gas-phase insertion Ti(N(CH3)2)2Cl2 + SiCl2 → Ti(N(CH3)2)2(SiCl3)Cl by ωB97X-D3(BJ) -> ΔS_rxn at 298 K and 1 bar -185.4 J/(mol K), ΣZPE(products) − ΣZPE(reactants) 6.7 kJ/mol
gas-phase ligand-exchange reaction Co(CH2CHCH2)(CO)3 + AlH(CH3)2 → CoH(CO)3 + Al(CH2CHCH2)(CH3)2 by ωB97X-D3(BJ) -> ΔS_rxn at 298 K and 1 bar 20.4 J/(mol K), ΣZPE(products) − ΣZPE(reactants) -2.3 kJ/mol
the gas-phase abstraction Co(EtCp)2 + OH → Co(cyclo[C(CHCH3)CHCHCHCH])(EtCp) + H2O by ωB97X-D3(BJ) -> ΔS_rxn at 298 K and 1 bar 21.2 J/(mol K), ΣZPE(products) − ΣZPE(reactants) -0.2 kJ/mol
gas-phase exchange reaction Hf(N(CH3)2)4 + SiH2Cl2 → Hf(N(CH3)2)3Cl + SiH2ClN(CH3)2 by ωB97X-D3(BJ) -> ΔS_rxn at 298 K and 1 bar -1.8 J/(mol K), ΣZPE(products) − ΣZPE(reactants) 6.5 kJ/mol
the gas-phase ligand exchange Ru(CH3)Cp(CO)2 + SiH3N(CH3)2 → Ru(N(CH3)2)Cp(CO)2 + SiH3CH3 by ωB97X-D3(BJ) -> ΔS_rxn at 298 K and 1 bar -23.0 J/(mol K), ΣZPE(products) − ΣZPE(reactants) -3.1 kJ/mol
gas-phase reaction of PtF6 with CH3C(O)OH to form Pt(CH3C(O)O)F5 by proton transfer and HF elimination by ωB97X-D3(BJ) -> ΔS_rxn at 298 K and 1 bar -5.4 J/(mol K), ΣZPE(products) − ΣZPE(reactants) -12.5 kJ/mol
gas-phase ligand exchange RhCp(CO)2 + Al(CH3)3 → Rh(CH3)(CO)2 + Al(CH3)2Cp by ωB97X-D3(BJ) -> ΔS_rxn at 298 K and 1 bar 16.3 J/(mol K)
gas-phase silylation reaction MoCl4 + Si2Cl6 → Mo(SiCl3)Cl3 + SiCl4 by ωB97X-D3(BJ) -> ΔS_rxn at 298 K and 1 bar -3.7 J/(mol K), ΣZPE(products) − ΣZPE(reactants) 0.8 kJ/mol
gas-phase ligand exchange Sc(acac)3 + BH3 → ScH(acac)2 + BH2OC(CH3)(CHC(CH3)(O)), acac: acetylacetonate by ωB97X-D3(BJ) -> ΔS_rxn at 298 K and 1 bar 25.6 J/(mol K), ΣZPE(products) − ΣZPE(reactants) 9.7 kJ/mol
gas-phase ligand exchange Pt(CH3)3Cp + Si2H6 → PtH(CH3)2Cp + CH3SiH2SiH3 by ωB97X-D3(BJ) -> ΔS_rxn at 298 K and 1 bar 16.7 J/(mol K), ΣZPE(products) − ΣZPE(reactants) 2.8 kJ/mol
the gas-phase ligand exchange Al(CH3CH(CH3)O)(CH3)2 + SiCl(CH3)3 → Al(CH3)2Cl + Si(CH3)3(OCH(CH3)2) by ωB97X-D3(BJ) -> ΔS_rxn at 298 K and 1 bar -7.3 J/(mol K), ΣZPE(products) − ΣZPE(reactants) 0.3 kJ/mol
bimolecular gas-phase addition step SiH2Cl2 + CrO2Cl2 → CrO(SiH2ClO)Cl3 by ωB97X-D3(BJ) -> ΔS_rxn at 298 K and 1 bar -162.9 J/(mol K), ΣZPE(products) − ΣZPE(reactants) 3.0 kJ/mol
gas-phase ligand-exchange reaction ZrH3F + SiH4 → ZrH4 + SiH3F by ωB97X-D3(BJ) -> ΔS_rxn at 298 K and 1 bar -0.2 J/(mol K), ΣZPE(products) − ΣZPE(reactants) -2.6 kJ/mol
gas-phase reaction of HfI4 with (CH3)3CNH2 to form Hf((CH3)3CNH)I3 by proton transfer and HI elimination by ωB97X-D3(BJ) -> ΔS_rxn at 298 K and 1 bar -2.3 J/(mol K), ΣZPE(products) − ΣZPE(reactants) -16.0 kJ/mol
the gas-phase addition MoO2Br2 + HCOOH → MoO(HCOO)(OH)Br2 by ωB97X-D3(BJ) -> ΔS_rxn at 298 K and 1 bar -175.0 J/(mol K), ΣZPE(products) − ΣZPE(reactants) 2.3 kJ/mol
the gas-phase ligand exchange ScHBr2 + AlH3 → ScH2Br + AlH2Br by ωB97X-D3(BJ) -> ΔS_rxn at 298 K and 1 bar 13.0 J/(mol K), ΣZPE(products) − ΣZPE(reactants) -1.5 kJ/mol